First-principles data

formula  case  method  A_iso(⁹Be) [MHz]  axial hyperfine constant (A∥ − a_iso)/2 of the ⁹Be nucleus [MHz]  ⁹Be quadrupole coupling constant [MHz]  net spin within the atom's Voronoi cell [electrons]
4H-carborundum  scandium at the silicon position paired with beryllium at the silicon position, 4H polytype, charge -2, spin 1/2, on the hexagonal site of Si and the quasi-cubic site of Si, about Cs symmetry, nucleus: Be with 4 C at 1.87 to 1.92 Å, part of the defect, 1.88 Å from the atom with the most spin  DD-PBE0 on HSE06 geometries  3.07  -0.83  0.30  0.009
diamond (carbon)  beryllium–vacancy pair, charge -2, spin 1, about C3v symmetry, nucleus: Be with 3 C at 1.73 Å, part of the defect, 2.32 Å from the atom with the most spin  PBEsol on HSE06 geometries  3.24  -0.21  1.12  0.013